Simulation summary

| Compound | Space group | System | Functional | Remark | Result |
|---|---|---|---|---|---|
| FeGa2(PO4)3 | C2 | absolute temperature 300 K | r2SCAN+U | - | phonon frequency at 90% of cumulative κ_lat (grain size 100 nm) 145 1/cm |
| Ti(10-10)/SnS monolayer | - | - | r2SCAN+rVV10 | the sheet didn't stay whole | interface distance d 1.289 Å |